Formula	Symmetry	System	Functional	Remark	Result
MoP2	Cmc21	Sn substituting for P (4-fold site), 1 in 24	DFT (LDA)	-	DOS near E_F (about ±0.4 eV) 0.224 states/eV per atom
Cr3Si	Fm-3m	-	SCAN	doubtful	DOS near E_F (about ±0.4 eV) 0.444 states/eV per atom; spin polarisation in the vicinity of the Fermi level -89.63 %; largest local magnetic moment (spin contribution) 1.776 μB
Nb-W-Mo compound Nb2W2Mo	I4/mmm	-	DFT-r2SCAN	-	DOS near E_F (about ±0.4 eV) 0.511 states/eV per atom
Nb3W2C2N3	P3m1	-	DFT-PBEsol	-	DOS near E_F (about ±0.4 eV) 0.169 states/eV per atom
Ta3NbSi4C8	P3m1	point defect Sb_Si (site 4 of 4), with 25% antimony	AM05	-	DOS near E_F (about ±0.4 eV) 0.265 states/eV per atom
hafnium zirconium titanium nitride (HfZr2Ti2N5)	Cm	point defect C_N (next to 1 Hf, 1 Ti and 4 Zr), 1 in every 15 substituted	DFT-r2SCAN	-	DOS near E_F (about ±0.4 eV) 0.362 states/eV per atom
bcc Li	-	point defect La_Li, 1 in every 54 substituted	PW91	-	DOS near E_F (about ±0.4 eV) 0.523 states/eV per atom
B1 InN	-	-	PBE+D3(BJ)	-	DOS near E_F (about ±0.4 eV) 0.037 states/eV per atom
Mo3ReS5Se3	Pm	-	GFN1-xTB (tight binding)	doubtful: it relaxed to a cell whose proportions differ from the given one's by over 8%	DOS near E_F (about ±0.4 eV) 0.275 states/eV per atom
ZrSi2	Cmcm	neutral B interstitial, 30-atom cell	DFT-PBE	-	DOS near E_F (about ±0.4 eV) 0.376 states/eV per atom
rubidium tungsten chloride (Rb2WCl6)	Fm-3m	-	DFT (LDA)	doubtful	DOS near E_F (about ±0.4 eV) 0.787 states/eV per atom
V2MnFe	P4/mmm	Cr substituting for Fe, 25% Cr	DFT-PBEsol	-	DOS near E_F (about ±0.4 eV) 0.773 states/eV per atom; spin polarisation in the vicinity of the Fermi level 7.67 %; net spin magnetisation per cell 0.383 μB; largest local magnetic moment (spin contribution) 0.281 μB
B1 HfN	-	point defect V_Hf^{0}, periodic cell with 32 atoms	DFT-PBEsol	-	DOS near E_F (about ±0.4 eV) 0.290 states/eV per atom
1T-PtSe2	P-3m1	ε_biaxial = -1.5%, strain plane (0001)	r²SCAN+rVV10	-	DOS near E_F (about ±0.4 eV) 0.214 states/eV per atom
tungsten ruthenium iridium oxide (WRuIr2O8)	Cmmm	point defect V_Ir^{0}, periodic cell with 24 atoms	LAK	-	DOS near E_F (about ±0.4 eV) 0.360 states/eV per atom
lithium silver fluoride (Li2AgF4)	C2/c	-	DFT-PBEsol	doubtful: the average over energy may be far from the value at the Fermi level itself, and can even change the other way	DOS near E_F (about ±0.4 eV) 0.378 states/eV per atom
Th-Au compound ThAu	Cmcm	-	DFT-PBEsol	-	DOS near E_F (about ±0.4 eV) 0.979 states/eV per atom
TiGeSi	Fdd2	point defect V_Ge^{0}, periodic cell with 36 atoms	DFT-PBEsol	-	DOS near E_F (about ±0.4 eV) 0.463 states/eV per atom
tantalum niobium silicide (Ta2NbSi6)	C222	point defect Al_Si (next to 3 Nb, 9 Si and 2 Ta), with 4.17% aluminum	DFT-PBE	-	DOS near E_F (about ±0.4 eV) 0.308 states/eV per atom
Co-Al compound CoAl3	Pm-3m	-	DFT-r2SCAN	-	DOS near E_F (about ±0.4 eV) 0.345 states/eV per atom
TaMoS2Se2	P-6m2	Fe substituting for Mo, under -3% of biaxial strain in the (0001) plane (on the ordered crystal's own axes), 1 in 4	DFT (LDA)	-	DOS near E_F (about ±0.4 eV) 0.605 states/eV per atom; spin polarisation in the vicinity of the Fermi level 11.82 %; net spin magnetisation per cell 1.501 μB; largest local magnetic moment (spin contribution) 1.392 μB
CoNi3Si8	Cmmm	neutral N interstitial, 24-atom cell	DFT-r2SCAN	-	DOS near E_F (about ±0.4 eV) 0.167 states/eV per atom
Pd-Ag-Cu-In compound Pd4AgCuIn2	Pm	-	DFT-PBEsol	-	DOS near E_F (about ±0.4 eV) 0.331 states/eV per atom
CrB	Cmcm	W substituting for Cr, 1 in 12	DFT-PBEsol	-	DOS near E_F (about ±0.4 eV) 0.673 states/eV per atom
niobium titanium nitride (NbTiN2)	P3m1	point defect C_N (next to 1 Nb and 3 Ti), with 12.5% carbon	DFT-PBEsol	-	DOS near E_F (about ±0.4 eV) 0.642 states/eV per atom
platinum palladium silicide (PtPdSi2)	Pmn2_1	-	LAK	-	DOS near E_F (about ±0.4 eV) 0.259 states/eV per atom
tantalum niobium carbide (TaNbC)	P3m1	-	PW91	-	DOS near E_F (about ±0.4 eV) 0.368 states/eV per atom
Hf2Ti2CN3	R3m	point defect V_Hf^{0} (next to 6 N), periodic cell with 32 atoms	DFT (LDA)	-	DOS near E_F (about ±0.4 eV) 0.294 states/eV per atom
HfZr2TiSi4	Pm	Mo substituting for Ti, 1 in 4	DFT-r2SCAN	-	DOS near E_F (about ±0.4 eV) 0.344 states/eV per atom
niobium vanadium oxide (NbV3O8)	C2/m	point defect W_Nb, 1 in every 4 substituted	DFT-r2SCAN	-	DOS near E_F (about ±0.4 eV) 0.393 states/eV per atom; spin polarisation in the vicinity of the Fermi level 99.28 %; net spin magnetisation per cell 17 μB; largest local magnetic moment (spin contribution) 1.165 μB
Mg-Al compound MgAl	P2/m	point defect Li_Mg (13-fold site), with 8.33% lithium	DFT-r2SCAN	-	DOS near E_F (about ±0.4 eV) 0.374 states/eV per atom
HfZr2CN2	P3m1	point defect P_N (next to 3 Hf and 3 Zr), 1 in every 8 substituted	SCAN	-	DOS near E_F (about ±0.4 eV) 0.286 states/eV per atom